We ran HSE06-D3(BJ)//r2SCAN+rVV10 with a ωB97M-V cluster correction on the etch step (*Si)3SiCl + NH3(g) → (*Si)3Si(NH2) + HCl(g) (NH3 replacing Cl) on Si(111), with one Cl on each top Si atom (1.15 nm² cell) (remark: not checked against measurements) and found that its adsorption energy ΔE_ads of the unreacted species (more negative = more strongly bound) is -0.12 eV, its relative energy of the separated products (separated reactants = 0) is 0.40 eV, its reaction energy from separated reactants to adsorbed products is 0.19 eV and its desorption energy E_des of the volatile product is 0.21 eV.
We ran RPBE//r2SCAN+rVV10 on the reaction O-H* + Ti(C5Me5)(OMe)3 → O-Ti(OMe)3* + C5Me5H (first ligand exchange) on hydroxylated anatase TiO2(001), with 4.7 terminal OH per nm² (1.28 nm² cell) (remark: not checked against measurements) and found that its E_ads of the unreacted molecule (negative = bound) is 0.09 eV, its reaction energy after desorption of the gaseous product, relative to the separated reactants is -0.58 eV, its E_rxn at the most stable site found (separated products vs. separated reactants) is -0.43 eV, its reaction energy from separated reactants to adsorbed products, before desorption is 1.59 eV and its desorption energy E_des (gaseous product) is -2.17 eV.
When the etch step (*O)3SiCl + H2O(g) → (*O)2SiCl(OH) + *OH (H2O breaking the Si-O back bond) on α-cristobalite SiO2(101) at a single-silanol coverage of 4.9 groups/nm² (simulation box with 1.63 nm² in-plane area) is calculated with HSE06-D3(BJ)//r2SCAN+rVV10 with a ωB97M-V cluster correction (remark: not checked against measurements), the adsorption energy ΔE_ads of the unreacted species (more negative = more strongly bound) is -0.73 eV.
When the reaction SiH3Cl(g) → SiH3* + Cl* (dissociative adsorption) at two neighbouring atoms of a step's edge (bare C and bare C) on stepped (0001) surface of 4H-SiC (bilayer step height), all other surface sites capped by H (slab model with a 2.62 nm² lateral cell) is calculated with ωB97M-V//r2SCAN+rVV10 (remark: not checked against measurements), the E_ads of the unreacted molecule (negative = bound) is -0.32 eV and the energy of reaction, from isolated reactants to product is -2.38 eV.
When the reaction AlCl3(g) + H* → AlCl2* + HCl(g) (exchange with a surface group; the molecule's Cl atom bonds to the surface group's H atom, and the rest of the molecule stays on the surface) at a surface N adatom on H-terminated GaN(0001)-(2×2) with N adatoms (slab model with a 1.05 nm² lateral cell) is calculated with ωB97M-V//r2SCAN+rVV10 (remark: not checked against measurements), the E_ads of the unreacted molecule (negative = bound) is -3.68 eV and the reaction energy after desorption of the gaseous product, relative to the separated reactants is 0.28 eV.
When the reaction Al(CH3)3(g) → Al(CH3)2* + CH3* (dissociative adsorption; Al(CH3)2 goes to the Sb atom and CH3 to the In atom) at two bonded surface atoms (bare In and bare Sb) on bare InSb(110) (slab model with a 1.80 nm² lateral cell) is calculated with ωB97M-V//r2SCAN+rVV10 (remark: not checked against measurements), the E_ads of the unreacted molecule (negative = bound) is -0.81 eV and the energy of reaction, from isolated reactants to product is -0.90 eV.
When the reaction NH3(g) + CH3* → NH2* + CH4(g) (exchange with a surface group; the molecule's H atom bonds to the surface group's C atom, and the rest of the molecule stays on the surface) at a surface Ga atom on GaN(10-10), otherwise clean, with a single Mg in the closest top site of the same kind not bonded to the site (neighbouring N atom carrying H, lateral cell area 1.32 nm²) is calculated with RPBE//r2SCAN+rVV10 (remark: not checked against measurements), the E_ads of the unreacted molecule (negative = bound) is -0.95 eV, the reaction energy after desorption of the gaseous product, relative to the separated reactants is -0.48 eV, the reaction energy from separated reactants to adsorbed products, before desorption is -0.49 eV and the desorption energy E_des (gaseous product) is 0.02 eV.
We ran rev-vdW-DF2//r2SCAN+rVV10 on the reaction H2O(g) → OH* + H* (dissociative adsorption; OH goes to the Ga atom and H to the Sb atom) at two bonded surface atoms (bare Ga and bare Sb) on clean GaSb(110) (1.58 nm² cell) (remark: not checked against measurements) and found that its E_ads of the unreacted molecule (negative = bound) is -0.68 eV and its energy of reaction, from isolated reactants to product is 0.09 eV.
When the reaction BCl3(g) → BCl2* + Cl* (dissociative adsorption; BCl2 goes to the Ge rest atom and Cl to the Ge adatom) at an adatom and the nearest rest atom (bare Ge and bare Ge) on clean Ge(111)-2×2 with adatoms (1.66 nm² cell) is calculated with RPBE//r2SCAN+rVV10 (remark: not checked against measurements), the E_ads of the unreacted molecule (negative = bound) is -0.03 eV and the energy of reaction, from isolated reactants to product is -0.17 eV.
When the reaction O-H* + SnEt4 → O-SnEt3* + C2H6 (first ligand exchange) on hydroxylated rutile SnO2(110), with 4.7 terminal OH and 4.7 bridging OH per nm² (1.29 nm² cell) is calculated with rev-vdW-DF2//r2SCAN+rVV10 (remark: not checked against measurements; sensitive to the slab's thickness), the E_ads of the unreacted molecule (negative = bound) is -0.57 eV and the E_rxn at the most stable site found (separated products vs. separated reactants) is -1.12 eV.
We ran HSE06-D3(BJ)//r2SCAN+rVV10 on the reaction CBr4(g) → CBr3* + Br* (dissociative adsorption) at the two atoms of one dimer (bare As and bare As) on clean GaAs(001) β2(2×4) (upper dimer, 2.55 nm² supercell) (remark: not checked against measurements; the adsorbed state is at another site) and found that its E_ads of the unreacted molecule (negative = bound) is -0.94 eV.
When the reaction N-H* + Mn(EtCp)2 → N-Mn(EtCp)* + EtCpH (first ligand exchange) on NH2/NH-terminated β-Si3N4(0001) (6.0 NH2 nm⁻², 6.0 NH nm⁻²) (slab model with a 1.50 nm² lateral cell) is calculated with r2SCAN+rVV10 (remark: not checked against measurements; the gas's spin state is unsure), the E_ads of the unreacted molecule (negative = bound) is -1.15 eV, the reaction energy after desorption of the gaseous product, relative to the separated reactants is 0.30 eV, the E_rxn at the most stable site found (separated products vs. separated reactants) is -0.34 eV and the reaction energy from separated reactants to adsorbed products, before desorption is -0.01 eV.
When the reaction ZnEt2 → ZnEt* + Et* (dissociative adsorption) on bare Cu2O(111) (simulation box cross-sectional area: 1.24 nm2) is calculated with rev-vdW-DF2//r2SCAN+rVV10 (remark: not checked against measurements; includes a rearrangement of the surface; the reference surface relaxed to a lower form), the binding energy of the reactant to the surface (negative if bound) is -1.49 eV.
When the reaction Ru(dmbd)(CO)3 → Ru(dmbd)(CO)2* + CO* (dissociative adsorption; dmbd = 2,3-dimethylbutadiene) on bare Pt(111) (1.07 nm² cell) is calculated with RPBE//r2SCAN+rVV10 (remark: not checked against measurements; a bond of the adsorbed molecule has already changed; its electronic state is in doubt), the E_ads of the unreacted molecule (negative = bound) is -0.06 eV.
We ran rev-vdW-DF2//r2SCAN+rVV10 on the etch step *ZrCl + HCl(g) → *ZrCl-Cl + H (on 1 O), where Cl is shared with Zr (HCl splitting its H-Cl bond; once the site has reacted with 1 HCl) on bare monoclinic ZrO2(001) (1.07 nm² cell) (remark: not checked against measurements; the surface is metastable, as it has a lower form) and found that its adsorption energy ΔE_ads of the unreacted species (more negative = more strongly bound) is -0.44 eV, its ΔE_rxn from isolated reactants to product is -1.01 eV and its energy of the same dissociation from the separated reactants to its lowest product found, which may be bonded otherwise than in the equation is -1.69 eV.
We ran RPBE//r2SCAN+rVV10 on the reaction OH* + EtOH → OEt* + H2O (surface group's replacement) on hydroxylated wurtzite ZnO(0001) surface with a bridging OH density of 5.6 nm⁻² (slab model with a 1.08 nm² lateral cell) (remark: not checked against measurements; a more strongly bound state lies off this path; the polar slab has an unscreened field) and found that its E_ads of the unreacted molecule (negative = bound) is -0.20 eV.
We ran HSE06-D3(BJ)//r2SCAN+rVV10 on the etch step Br2(g) → Br and Br, at the surface (Br2 breaking its Br-Br bond) on hexagonal La2O3(0001) with no adsorbates (simulation box with 1.20 nm² in-plane area) (remark: not checked against measurements) and found that its adsorption energy ΔE_ads of the unreacted species (more negative = more strongly bound) is -1.28 eV and its ΔE_rxn from isolated reactants to product is -1.28 eV.
We ran HSE06-D3(BJ)//r2SCAN+rVV10 with a ωB97M-V cluster correction on the etch step (*GeH)(*Si)2SiH + Cl2(g) → (*Si)2SiHCl + *GeHCl (Cl2 breaking the Si-Ge dimer bond) on Si0.5Ge0.5(100)-(2×1), with one H on each dimer atom (at the Si that starts bonded to H at 1.49, Si at 2.35, Si at 2.36 and Ge at 2.46 Å, whose 2.46 Å bond breaks, 1.22 nm² cell) (remark: not checked against measurements; one random arrangement of the alloy) and found that its adsorption energy ΔE_ads of the unreacted species (more negative = more strongly bound) is -0.19 eV.
When the reaction O-AlEt2* + OH → O-AlEt(OH)* + Et (ligand's substitution by a radical; following O-H* + AlEt3 → O-AlEt2* + C2H6; the grafted Al is bonded to one O and one OH of the surface) on hydroxylated α-Al2O3(0001) with 15.3 bridging OH/nm² (slab model with a 1.37 nm² lateral cell) is calculated with r2SCAN+rVV10 (remark: not checked against measurements; an electron probably moves on adsorption; the surface has already gained unpaired spins), the E_ads of the unreacted molecule (negative = bound) is -2.27 eV.
We ran HSE06-D3(BJ)//r2SCAN+rVV10 on the ligand transfer F* + Al(CH3)2(OCH3) → OCH3* + AlF(CH3)2, which hands OCH3 to a top Li atom (originally bonded to 5 F) on LiF surface with (100) orientation (periodic surface cell, 1.18 nm² in area) (remark: not checked against measurements) and found that its adsorption energy E_ads prior to reaction, with negative values for exothermic adsorption is -1.76 eV, its ΔEr from isolated reactants to desorbed products is 0.31 eV, its reaction energy from the separated reactants to the adsorbed products, before desorption is -1.22 eV and its desorption energy of the product molecule is 1.53 eV.
We ran rev-vdW-DF2//r2SCAN+rVV10 on the etch step CH3Cl(g) → CH3 (on 1 P) + Cl (on 1 Ga) (CH3Cl breaking its C-Cl bond) on bare GaP(110) surface (periodic surface cell, 1.25 nm² in area) (remark: not checked against measurements) and found that its adsorption energy E_ads prior to reaction, with negative values for exothermic adsorption is -0.50 eV and its reaction energy referenced to the separated reactants is -1.65 eV.
We ran rev-vdW-DF2//r2SCAN+rVV10 on the reaction NH3(g) + H* → NH2* + H2(g) (exchange with a surface group; the molecule's H atom bonds to the surface group's H atom, and the rest of the molecule stays on the surface) at a surface In atom on otherwise uncovered (10-10) surface of InN (slab model with a 1.61 nm² lateral cell) (remark: not checked against measurements) and found that its E_ads of the unreacted molecule (negative = bound) is -1.39 eV, its reaction energy after desorption of the gaseous product, relative to the separated reactants is -0.32 eV, its reaction energy from separated reactants to adsorbed products, before desorption is -0.41 eV and its desorption energy E_des (gaseous product) is 0.09 eV.
We ran r2SCAN+rVV10 on the reaction SnH4(g) → SnH3* + H* (dissociative adsorption; SnH3 goes to the Sn atom and H to the Ge atom) at the two atoms of one dimer (bare Ge and bare Sn) on bare germanium (001) wafer surface, 2×1 reconstructed (slab model with a 2.56 nm² lateral cell) (remark: not checked against measurements) and found that its E_ads of the unreacted molecule (negative = bound) is -0.59 eV and its reaction energy ΔE, separated reactants → product, at the most favorable site found is -1.69 eV.
When the reaction SiCl4 → SiCl3* + Cl* (dissociative adsorption) on unpassivated Co(0001) surface (slab model with a 0.84 nm² lateral cell) is calculated with rev-vdW-DF2//r2SCAN+rVV10 (remark: not checked against measurements), the E_ads of the unreacted molecule (negative = bound) is -0.41 eV and the reaction energy ΔE, separated reactants → product, at the most favorable site found is -2.13 eV.